Hf3Ni2RhAl3 (space group P-62m)
functional: r²SCAN
volume-normalized absorption cross section of a small nanosphere in water (400–700 nm): 12 μm²/μm³
volume-normalized absorption cross section of a small nanosphere in water (700–1350 nm): 5.0 μm²/μm³